Q: What does r2SCAN give for Ag1 Sr3 [Pnma, #62]?
A: The density is 3.58 g/cm³, the energy above competing phases is 0 meV/atom, the cohesive energy is 2.21 eV/atom and the states at Fermi level is 0.81 per eV per atom.